{"formula": "ZrSiO4 (zirconium(IV) silicate)", "sg": "No. 141", "case": "B_i", "xc": "r2SCAN meta-GGA", "remark": "the spin is unsure; a lower state may be missing", "number of singly occupied orbitals in the +3 charge state": 0.0, "number of singly occupied orbitals in the +1 charge state": 0.0, "number of singly occupied orbitals in the -1 charge state": 0.0, "number of singly occupied orbitals in the -2 charge state": 1, "number of singly occupied orbitals in the -3 charge state": 0.0, "B local moment for q = -2 (PAW sphere) [Bohr magnetons]": 0.24}
{"formula": "Zn7MgSe8", "sg": "No. 216", "case": "N_i, an ordered alloy", "xc": "r2SCAN meta-GGA", "remark": "the spin is unsure; a lower state may be missing", "number of singly occupied orbitals in the +1 charge state": 2, "number of singly occupied orbitals in the 0 charge state": 1, "number of singly occupied orbitals in the -1 charge state": 0.0, "N local moment for q = +1 (PAW sphere) [Bohr magnetons]": 0.65, "N local moment for q = 0 (PAW sphere) [Bohr magnetons]": 0.52}
{"formula": "2H-molybdenum(IV) selenide", "sg": "No. 194", "case": "Ir_Mo", "xc": "r²SCAN+rVV10", "remark": "the spin is unsure; a lower state may be missing", "number of singly occupied orbitals in the 0 charge state": 1, "number of singly occupied orbitals in the -1 charge state": 0.0, "Ir local moment for q = 0 (PAW sphere) [Bohr magnetons]": 0.16}
{"formula": "zinc-blende ZnS", "sg": "F-43m", "case": "Sb on Zn's site", "xc": "r2SCAN meta-GGA", "number of singly occupied orbitals in the +3 charge state": 0.0, "number of singly occupied orbitals in the +2 charge state": 1, "number of singly occupied orbitals in the +1 charge state": 0.0, "number of singly occupied orbitals in the 0 charge state": 1, "number of singly occupied orbitals in the -1 charge state": 0.0, "Sb local moment for q = +2 (PAW sphere) [Bohr magnetons]": 0.12}
{"formula": "cubic gallium monophosphide", "case": "Re_Ga", "xc": "r2SCAN meta-GGA", "remark": "the spin is unsure", "number of singly occupied orbitals in the +1 charge state": 1, "number of singly occupied orbitals in the 0 charge state": 0.0, "number of singly occupied orbitals in the -1 charge state": 1, "number of singly occupied orbitals in the -2 charge state": 0.0, "Re local moment for q = +1 (PAW sphere) [Bohr magnetons]": 0.68, "Re local moment for q = -1 (PAW sphere) [Bohr magnetons]": 0.42}
{"formula": "GaAl3P4", "sg": "P-43m", "case": "Bi on Ga's site, an ordered alloy", "xc": "r2SCAN meta-GGA", "number of singly occupied orbitals in the +2 charge state": 0.0, "number of singly occupied orbitals in the +1 charge state": 1, "number of singly occupied orbitals in the 0 charge state": 0.0, "Bi local moment for q = +1 (PAW sphere) [Bohr magnetons]": 0.00}
{"formula": "monoclinic diarsenic triselenide", "case": "Ag_As, on the 4e site with 3 Se neighbours at a mean 2.42 Å", "xc": "r²SCAN+rVV10", "remark": "the spin is unsure", "number of singly occupied orbitals in the +2 charge state": 0.0, "number of singly occupied orbitals in the 0 charge state": 0.0, "number of singly occupied orbitals in the -1 charge state": 1, "number of singly occupied orbitals in the -2 charge state": 0.0, "Ag local moment for q = -1 (PAW sphere) [Bohr magnetons]": 0.13}
{"formula": "hexagonal lanthanum sesquioxide", "sg": "No. 164", "case": "Al_La", "xc": "r2SCAN meta-GGA", "number of singly occupied orbitals in the +2 charge state": 0.0, "number of singly occupied orbitals in the 0 charge state": 0.0, "number of singly occupied orbitals in the -1 charge state": 1, "Al local moment for q = -1 (PAW sphere) [Bohr magnetons]": 0.00}
{"formula": "Ge4SeS3", "sg": "No. 2", "case": "Mo_Ge, an ordered alloy, on the 2i site with 3 S neighbours at a mean 2.44 Å", "xc": "r²SCAN+rVV10", "remark": "the spin is unsure", "number of singly occupied orbitals in the +1 charge state": 3, "number of singly occupied orbitals in the 0 charge state": 2, "number of singly occupied orbitals in the -1 charge state": 1, "number of singly occupied orbitals in the -2 charge state": 0.0, "Mo local moment for q = +1 (PAW sphere) [Bohr magnetons]": 2.35, "Mo local moment for q = 0 (PAW sphere) [Bohr magnetons]": 1.69}
{"formula": "elemental silicon-I", "case": "Zn_Si", "xc": "r2SCAN meta-GGA", "remark": "the spin is unsure", "number of singly occupied orbitals in the -1 charge state": 1, "number of singly occupied orbitals in the -2 charge state": 0.0, "Zn local moment for q = 0 (PAW sphere) [Bohr magnetons]": 0.17, "Zn local moment for q = -1 (PAW sphere) [Bohr magnetons]": 0.08}
{"formula": "zinc-blende AlP", "sg": "F-43m", "case": "Ba on Al's site", "xc": "r2SCAN meta-GGA", "number of singly occupied orbitals in the +3 charge state": 0.0, "number of singly occupied orbitals in the +1 charge state": 0.0, "number of singly occupied orbitals in the 0 charge state": 1, "number of singly occupied orbitals in the -1 charge state": 0.0, "Ba local moment for q = 0 (PAW sphere) [Bohr magnetons]": 0.04}
{"formula": "zinc blende boron monophosphide", "sg": "No. 216", "case": "Pt_B", "xc": "r2SCAN meta-GGA", "remark": "the spin is unsure", "number of singly occupied orbitals in the +2 charge state": 1, "number of singly occupied orbitals in the +1 charge state": 0.0, "number of singly occupied orbitals in the 0 charge state": 1, "number of singly occupied orbitals in the -1 charge state": 0.0, "Pt local moment for q = +2 (PAW sphere) [Bohr magnetons]": 0.25, "Pt local moment for q = 0 (PAW sphere) [Bohr magnetons]": 0.26}